Ga2O3 with an amorphous structure, Ga atom (neighbours O at 1.90, 1.93 and 1.99 Å; H at 1.51 Å; nearest metal Ga at 2.94 Å; 1.51 Å from the defect) at an O vacancy holding one H (charge +1; as H on metal; the missing O was bonded to 3 Ga; nearest metals Ga at 1.6 Å, Ga at 2.8 Å, Ga at 3.0 Å, Ga at 3.1 Å and Ga at 3.3 Å) by HSE06 on r2SCAN geometries (remark: such values missed their lab check; a learned potential made the glass; the sign means little, as η is near 1) -> ⁷¹Ga quadrupole coupling C_Q (eQV_zz/h) 41.9 MHz, EFG asymmetry parameter η 0.94
amorphous oxide of Ga and Zn in the atomic ratio 5:1, Ga atom (neighbours O at 1.82, 1.82 and 1.89 Å; H at 1.58 Å; nearest metal Ga at 3.12 Å; 1.58 Å from the defect) at an O vacancy holding two H (charge +2; as one H on metal and a hydroxyl; the missing O was bonded to 3 Ga; nearest metals Ga at 1.8 Å, Ga at 2.0 Å, Ga at 2.2 Å, Ga at 3.1 Å and Zn at 3.6 Å) by HSE06 on r2SCAN geometries (remark: such values missed their lab check; a learned potential made the glass) -> ⁷¹Ga quadrupole coupling C_Q (eQV_zz/h) 14.6 MHz, EFG asymmetry parameter η 0.31
amorphous oxide of In and Ga in the atomic ratio 2:1, Ga atom (bonded to 5 O at 1.86 to 2.08 Å) (the lower in coupling of 2 such), defect-free, quenched sample 4 by r2SCAN with semicore states (remark: such values missed their lab check; a learned potential made the glass) -> ⁷¹Ga quadrupole coupling C_Q (eQV_zz/h) -27.3 MHz
amorphous InGaZnO_x (In/Ga/Zn molar ratio 5/1/3), Ga atom (bonded to 4 O at 1.80 to 1.90 Å), defect-free, quenched sample 6 by LAK on r2SCAN geometries (remark: such values missed their lab check; a learned potential made the glass) -> ⁷¹Ga quadrupole coupling C_Q (eQV_zz/h) -20.1 MHz
amorphous oxide of Ga and Zn in the atomic ratio 1:1, Ga atom (bonded to 4 O; 3.36 Å from the defect) at interstitial H (charge -1; as a hydroxyl; nearest metals Ga at 2.5 Å, Zn at 2.6 Å, Zn at 2.8 Å, Zn at 2.8 Å and Ga at 3.1 Å) by LAK on r2SCAN geometries (remark: such values missed their lab check; a learned potential made the glass; metals trap two of the electrons; includes a lasting rearrangement of the glass) -> ⁷¹Ga quadrupole coupling C_Q (eQV_zz/h) -12.3 MHz
amorphous InGaZnO_x (In/Ga/Zn molar ratio 1/4/1), Ga atom (bonded to 5 O; 3.97 Å from the defect) at an O vacancy holding two H (charge +2; as one H on metal and a hydroxyl; the missing O was bonded to 2 Ga and 1 Zn; nearest metals Ga at 1.8 Å, Ga at 1.9 Å, Zn at 2.6 Å, Ga at 2.9 Å and Ga at 3.7 Å) by LAK on r2SCAN geometries (remark: such values missed their lab check; a learned potential made the glass) -> ⁷¹Ga quadrupole coupling C_Q (eQV_zz/h) -22.9 MHz
amorphous InGaZnO_x (In/Ga/Zn molar ratio 1/3/6), Ga atom (neighbours O at 1.86, 1.88, 1.93 and 2.17 Å; H at 1.63 Å; nearest metal Zn at 2.89 Å; 1.63 Å from the defect) at an O vacancy holding one H (charge -1; as H on metal; the missing O was bonded to 1 In, 1 Ga and 2 Zn; nearest metals Zn at 1.6 Å, Zn at 1.8 Å, Ga at 2.2 Å, In at 2.3 Å and Zn at 2.6 Å) by LAK on r2SCAN geometries (remark: such values missed their lab check; a learned potential made the glass; it may ionize in a larger cell; metals trap two of the electrons, and in HSE06 such forms are almost never as stable as charge +1) -> ⁷¹Ga quadrupole coupling C_Q (eQV_zz/h) -12.0 MHz, EFG asymmetry parameter η 0.63
amorphous oxide of Ga and Zn in the atomic ratio 2:1, Ga atom (bonded to 4 O at 1.83 to 1.88 Å) (the lower in coupling of 2 such), defect-free, quenched sample 8 by LAK on r2SCAN geometries (remark: such values missed their lab check; a learned potential made the glass) -> ⁷¹Ga quadrupole coupling C_Q (eQV_zz/h) 9.8 MHz
amorphous oxide of In and Ga in the atomic ratio 1:5, Ga atom (bonded to 4 O; to 5 O without the defect; 2.72 Å from the defect) at interstitial H (charge +1; as a hydroxyl; nearest metals Ga at 2.3 Å, Ga at 2.5 Å, Ga at 2.6 Å, Ga at 2.7 Å and Ga at 2.9 Å) by HSE06 on r2SCAN geometries (remark: such values missed their lab check; a learned potential made the glass; the sign means little, as η is near 1) -> ⁷¹Ga quadrupole coupling C_Q (eQV_zz/h) 21.8 MHz
amorphous In-Ga-Zn oxide (In:Ga:Zn = 2:1:1), Ga atom (bonded to 5 O; 2.57 Å from the defect) at interstitial H (charge +1; as a hydroxyl; nearest metals Ga at 2.4 Å, Ga at 2.6 Å, Ga at 2.8 Å, In at 3.1 Å and Zn at 3.1 Å) by r²SCAN (remark: such values missed their lab check; a learned potential made the glass) -> ⁷¹Ga quadrupole coupling C_Q (eQV_zz/h) 8.9 MHz, EFG asymmetry parameter η 0.16
amorphous oxide of In and Ga in the atomic ratio 1:2, Ga atom (bonded to 4 O; 3.23 Å from the defect) at an O vacancy holding one H (charge +1; as H on metal; the missing O was bonded to 2 In and 2 Ga; nearest metals Ga at 1.9 Å, In at 2.1 Å, In at 2.3 Å, Ga at 2.5 Å and Ga at 3.7 Å) by LAK on r2SCAN geometries (remark: such values missed their lab check; a learned potential made the glass; the structure isn't a minimum in HSE06) -> ⁷¹Ga quadrupole coupling C_Q (eQV_zz/h) 13.0 MHz
amorphous InGaZnO_x (In/Ga/Zn molar ratio 2/3/1), Ga atom (bonded to 4 O at 1.83 to 1.89 Å) (the lower in coupling of 2 such), defect-free, quenched sample 7 by r2SCAN with semicore states (remark: such values missed their lab check; a learned potential made the glass) -> ⁷¹Ga quadrupole coupling C_Q (eQV_zz/h) 17.8 MHz